Computed values

Crystal; System; Functional; Remark; Isotropic part of the ⁷⁵As hyperfine interaction [MHz]; Axial hyperfine interaction parameter b for ⁷⁵As (where A∥ = a + 2b) [MHz]
GaAs; As vacancy next to C at the As position (V_As–C_As), charge +1, spin 1/2, about Cs symmetry, nucleus: As with 4 Ga at 2.44 to 2.47 Å, 2.44 Å from the atom with the most spin; r2SCAN on HSE06 geometries; "this charge is never the stable one; the isotropic part lacks core polarization; in a test radical the isotropic part was over 25% off the all-electron value"; 29.0; 14.9